First-principles data

| compound | symmetry | system | theory | remark | result |
|---|---|---|---|---|---|
| alpha-Al2O3 | R-3c | Y on Al's site next to Zn on Al's site, charge +1, spin 1, about C1 symmetry, nucleus: O with 3 Al at 1.89 to 2.11 Å, with the most spin | DD-PBE0 on HSE06 geometries | - | isotropic hyperfine parameter a for ¹⁷O -28.2 MHz; ¹⁷O dipolar hyperfine coupling T (A∥ = a_iso + 2T) -60.9 MHz; ¹⁷O quadrupole coupling constant -13.2 MHz; ∫(ρ↑ − ρ↓) dV over the atom's Voronoi cell 0.784 electrons |
| a single Al adatom at a close-packed step of V(110) | - | - | transition-state theory on PBEsol | the same calculation in r2SCAN+rVV10 missed its lab check on barriers; the prefactor is assumed, and may be tenfold off | single-path rate of adatom descent at the step via atomic exchange at 25 °C 2.5e+09 s⁻¹; single-path rate of adatom descent at the step via atomic exchange at 100 °C 1e+10 s⁻¹; single-path rate of adatom descent at the step via atomic exchange at 250 °C 4.9e+10 s⁻¹; single-path rate of adatom descent at the step via atomic exchange at 400 °C 1.2e+11 s⁻¹ |
| WF6/H-diamond(111) adsorption system (one H per top C atom) | - | adsorbed as the whole molecule, 1.14 per square nanometre | r2SCAN+rVV10 | the gap nearly closes, so it's sensitive to the cell and method | energy cost of deforming the surface to its adsorbed geometry 0.01 eV; molecular deformation energy on adsorption 0.04 eV; interaction term of the adsorption energy, with adsorbate and surface in their deformed geometries -0.50 eV; E_ads,nl (nonlocal dispersion part of the adsorption energy) -0.22 eV |
| bare GaAs(110) | - | Al atom (bonded to O and 2 C, and to As of the surface) of intact adsorbed AlMe2(OiPr), coverage 0.74 per nm² | r2SCAN ΔSCF on r2SCAN+rVV10 geometries | not checked against measurements | Al 2p3/2 core-level shift relative to Al bonded to O and 2 C in gas-phase AlMe2(OiPr) -1.35 eV; initial-state part of the Al 2p3/2 shift (relative to Al bonded to O and 2 C in gaseous AlMe2(OiPr)) 0.74 eV; ΔEFS, final-state contribution to the Al 2p3/2 BE shift relative to Al bonded to O and 2 C in gaseous DMAI -2.09 eV |
| N2 on the bare tantalum (110) surface | - | adsorbed as the whole molecule, 0.81 per square nanometre | rev-vdW-DF2 | - | shortest N_ads–Ta_surf bond distance 2.07 Å |
| uncovered (111) face of copper | - | surface Cu atom (bonded to H and 9 Cu, and to Si of the adsorbate; 0.1 Å above the adsorbate-free surface's top heavy atom) beside the adsorbed product of the step SiH3(NiPr2) → SiH3* + NiPr2*, at a coverage of 1.14/nm² | RPBE ΔSCF on r2SCAN+rVV10 geometries | its lab check passed, but had no case like this; the product may have lower forms | Cu 2p3/2 binding energy (referenced to the Fermi level, calibrated to one measured line) 932.97 eV; Cu 2p3/2 core-level shift with respect to the substrate line 0.16 eV |
| α-quartz SiO2(10-10) with 7.6 vicinal silanols per nm², after replacing 7.6 OH per nm² by F | - | 1.31 nm² surface cell | r2SCAN+rVV10 | from a provisional projection | mean ICOHP in the starting surface of the silicon–oxygen back bonds that remain intact, surface Si subsequently bonded to 1 added F -9.04 eV; post-modification mean ICOHP of surviving back bonds to O at surface Si bonded to 1 added F -9.11 eV |
| Si(100)-(2×1), with one H on each dimer atom, then modified (added HCl: 5.1 per nm²) | - | recoil ejection of Cl from the surface, kick along the outward normal to the Cl atom, which has 1 Cl-Si bond to the surface and is outermost, 1.18 nm² cell at 0 K | r2SCAN molecular dynamics | this method missed its lab check on differences between elements' cohesive energies; from the kinematics of one elastic head-on hit from behind, so not a sputtering threshold | He ion energy required to give the threshold recoil in a head-on elastic collision 12.3 eV; Ne ion energy required to give the threshold recoil in a head-on elastic collision 4.85 eV; Ar ion energy required to give the threshold recoil in a head-on elastic collision 4.50 eV; Kr ion energy required to give the threshold recoil in a head-on elastic collision 5.37 eV; Xe ion energy required to give the threshold recoil in a head-on elastic collision 6.70 eV; electron beam energy at the knock-on threshold 68.0 keV |
| Sn(CH3)4 + SiCl2 → Sn(SiCl2CH3)(CH3)3 (insertion, gas phase) | - | - | PBE0-D3(BJ)//ωB97X-D3(BJ) | the same calculation in ωB97M-V missed its lab check on activation energies | H(TS) − H(separated reactants) at 298 K on the singlet (S = 0) surface 30.5 kJ/mol |
| amorphous Ga2O3 network | - | reaction Ga-O + NH3 → Ga-NH2 + H-O of one molecule with one Ga-O bond, lowest identified by screening such bonds | r2SCAN on r2SCAN+rVV10 geometries | barely checked against measurements; a learned potential made the glass; probably about 0.2 eV too low, to judge by coupled cluster on molecules; the search is unsure in glasses with a metal; the attacked bond doesn't fully break; includes a lasting rearrangement of the glass | TS energy (relative to the isolated molecule and bare glass) 0.03 eV |
| elementary step CHNH* + * → HCN* + H* on NiAl(100) with Al termination | - | - | rev-vdW-DF2 | not checked against measurements | ΔE_rxn (species adsorbed separately) 0.39 eV |
| elementary reaction TiF4(ads) + SiH3(ads) → TiF3(ads) + SiH3F(ads) on the Si/Ti-terminated (131) surface of C54-TiSi2 in the a < b < c setting | - | - | RPBE//rev-vdW-DF2 | - | transition-state energy relative to the separately adsorbed reactants 1.14 eV |
| HfZrO4 | Pc | La on Zr's site next to Sr on Hf's site, polar orthorhombic phase, Hf and Zr in alternate (001) planes, charge -1 | r2SCAN meta-GGA | - | mean Bader charge on 2 O atoms at 3.2 Å from the defect centre -1.35 e; q_Bader(Zr) for one atom 3.4 Å from the defect center 2.64 e; q_Bader(O) for one atom 3.5 Å from the defect center -1.31 e; q_Bader(O) for one atom 3.6 Å from the defect center -1.35 e; q_Bader(O) for one atom 3.8 Å from the defect center -1.33 e; q_Bader(O) for one atom 3.9 Å from the defect center -1.33 e |
| rutile TiO2 with 1 Gd for Ti and 1 F for O in 16 formula units | - | lowest arrangement found, stress-free, space group Cm, the ideal rutile cell's axes a ≤ b, single domain at 0 K and fixed strain | DFT-LDA | the same calculation in r2SCAN+rVV10 missed its lab check; the rutile cell can't hold a distortion that may lower it; the cell is polar, so this may be a frozen ferroelectric's response; undoped rutile TiO2 comes out much too soft | lowest principal static k-value 79.1; principal static dielectric constant ε2 (ε1 ≤ ε2 ≤ ε3) 133; largest principal static dielectric constant 227 |
| hydrogen interstitial defect in amorphous In-Ga-Zn oxide of metal composition In:Ga:Zn = 4:2:3 | - | 168-atom model no. 4 | HISS + transition-state theory with r2SCAN prefactors | a learned potential made the glass; the activation energy is too high, to judge by measurements | common logarithm of the pre-exponential diffusion constant D₀ in cm² s⁻¹, charge state +1, 100 to 400 °C -0.6 |
| β-Si3N4(0001) functionalized with 6.0 NH2 and 6.0 NH per square nanometer | - | reaction N-SiH(NMe2)2* + NH2 → N-SiH(NMe2)(NMeCH2)* + NH3 (hydrogen abstraction by a radical; following N-H* + SiH(NMe2)3 → N-SiH(NMe2)2* + HNMe2; the grafted Si is bonded to one NH of the surface), 1.50 nm² supercell | transition-state theory on HSE06-D3(BJ)//r2SCAN+rVV10 with a CCSD(T) cluster correction | not checked against measurements; a lower path may exist | log10 of the gas-surface reaction rate per available site (s⁻¹) at a reactant partial pressure of 1 Torr and 100 °C 0.5; log10 of the gas-surface reaction rate per available site (s⁻¹) at a reactant partial pressure of 1 Torr and 200 °C 1.1; log10 of the gas-surface reaction rate per available site (s⁻¹) at a reactant partial pressure of 1 Torr and 300 °C 1.5; log10 of the gas-surface reaction rate per available site (s⁻¹) at a reactant partial pressure of 1 Torr and 400 °C 1.8 |